1. bare In0.5Ga0.5As(110) surface, etch step (*AsH)(*Br)2GaBr → the surface without it + GaBr3(g) (GaBr3 leaving; once the site has reacted with 3 HBr), surface area of 1.46 nm² per cell: RPBE//r²SCAN+rVV10 (remark: not checked against measurements; no saddle was found; the alloy is an ordered stand-in) activation barrier 0.44 eV
2. amorphous In-Ga-Zn oxide (In:Ga:Zn = 1:2:1), O atom (bonded to 1 In, 1 Ga and 1 Zn; to 2 In, 1 Ga and 1 Zn without the defect; 2.78 Å from the defect) at interstitial H (charge -1; as H on metal; nearest metals Zn at 1.6 Å, Ga at 1.8 Å, Ga at 2.6 Å, Ga at 3.2 Å and In at 3.2 Å): HSE06 on r²SCAN geometries (remark: such values missed their lab check; a learned potential made the glass; usually not the lowest form at this charge; includes a lasting rearrangement of the glass) quadrupole coupling C_Q of ¹⁷O 4.00 MHz